| formula | symmetry | theory | remark | energy relative to the composition-weighted average of BaIrPtO6 and BaIrPtS6 in their P312 forms [meV per atom] |
|---|---|---|---|---|
| BaIrOPtS5 | P1 | SevenNet-0 (machine-learned potential) | doubtful: the cell and its end members may not have kept one structure | 27.06 |